| compound | case | functional | length of the shortest ruthenium–aluminum bond [Å] | distance from Ru to its farthest bonded Al neighbor [Å] | shortest Ru–Ru bond [Å] | longest Ru–Ru bond length [Å] | Ru–N bond length to the adsorbate [Å] |
|---|---|---|---|---|---|---|---|
| clean RuAl(110) slab | surface Ru atom (bonded to 6 Al and 4 Ru, and to N of the adsorbate; 0.2 Å above the adsorbate-free surface's top heavy atom; one of 2 alike) beside intact adsorbed SiMe2(NMe2)2, 1.00 nm⁻² coverage | r²SCAN+rVV10 | 2.58 | 2.69 | 2.97 | 3.11 | 2.35 |